Task: estimate the DFT (r2SCAN) result for tetragonal Sc4Se3Si (I4/mmm) (-1% [100] uniaxial strain).
Answer: mean density of states in a window of roughly ±0.2 eV centred on EF 0.402 states/eV per atom, strain energy per atom 1.245 meV per atom and uniaxial stress (tension positive) -2.067 GPa

Task: estimate the hybrid DFT (HSE06) result for tetragonal GaPtV2 (P4/mmm) (remark: doubtful: it includes the strain energy of another functional's geometry).
Answer: E_form -0.52 eV atom⁻¹

Task: estimate the r2SCAN+D3(BJ) result for orthorhombic SiS2 (Ibam) (+3.6% shear strain between [100] and [010]).
Answer: average nearest-neighbor distance 2.128 Å, d_min(Si–first shell) 2.128 Å and maximum first-shell bond length around silicon 2.129 Å

Q: What does PET-OMat-S (machine-learned potential) give for rhombohedral AsB4NP2 (R3m)?
A: The E_form is -0.13 eV atom⁻¹.

Task: estimate the r2SCAN+rVV10 result for orthorhombic BiTeZn (Pmn21) (keeping the NiBiTe lattice) (remark: doubtful).
Answer: mean density of states in a window of roughly ±0.2 eV centred on EF 0.387 states/eV per atom

Q: What does r2SCAN+rVV10 give for trigonal Al3Ga3S3SeTe2 (P31m)?
A: The average volume per atom is 25.3 Å^3/atom.

Task: estimate the DFT-LDA result for rhombohedral AlBi2O6Sc (R3) (+0.75% (0001) biaxial strain).
Answer: strain energy per atom 1.307 meV per atom and mean in-plane stress σ∥ (positive = tensile) 2.642 GPa

Q: What does MACE-MPA-0 (machine-learned potential) give for tetragonal Br4I2Li2Te (I4/m)?
A: The average volume per atom is 38.3 Å^3/atom.